Computed values

Calculations on a (10-10)-oriented Fe2Al surface (space group P-3m1, no. 164) (terminated by half a layer of Al over Fe) with r²SCAN yield a surface energy of 2.51 J/m².
With r²SCAN, we obtain for the (100) surface of Cs2NaInF6 (space group Fm-3m) (ending in half a plane of Cs over F) a surface energy of 0.40 J/m².
Calculations on the (01-12) surface of MgTiF6 (space group R-3) (ending in F over 2 F) with r²SCAN yield a surface energy of 0.39 J/m².
With r²SCAN, we obtain for a (1 1 0)-oriented L12 LaSn3 surface (terminated by half a layer of Sn over LaSn) a surface energy of 0.65 J/m².